First-principles data

Calculations on In3PSb2 [Pmm2] with AM05 (remark: doubtful: it includes the strain energy of another functional's geometry) yield a formation energy of -0.10 eV/atom.
With r2SCAN meta-GGA, we obtain for lanthanum lutetium oxide [P-6m2] a formation energy of -3.54 eV/atom.
With optB86b-vdW, we obtain for VWRh6 [P4/mmm] a formation energy of -0.31 eV/atom.
With r2SCAN+D4, we obtain for CsAuZnTe2 [Cmme] a formation energy of -0.68 eV/atom.
Calculations on Al2La2Se3Te [Pm] with vdW-DF2 yield a formation energy of -1.40 eV/atom.
Calculations on BrClI2K2Mg [Immm] with DFT-LDA yield a formation energy of -1.83 eV/atom.
Calculations on AlCuNiZr [F-43m] with r2SCAN meta-GGA yield a formation energy of -0.53 eV/atom.
With r2SCAN meta-GGA, we obtain for Ru2NiAl3 [Cmmm] a formation energy of -0.78 eV/atom.